{"formula": "perovskite SrZrO3 with 2 Gd for Sr and 1 Sr vacancy in 8 formula units", "case": "lowest arrangement found, stress-free, space group Pm", "xc": "r2SCAN+rVV10", "remark": "not checked against measurements", "ECoN(Gd)": 7.7, "largest deviation of Gd from its ideal lattice site [Å]": 0.39, "average Zr–ligand bond length [Å]": 2.096, "minimum bond length around Zr [Å]": 2.025, "ECoN(Zr)": 5.9, "largest deviation of Zr from its ideal lattice site [Å]": 0.10}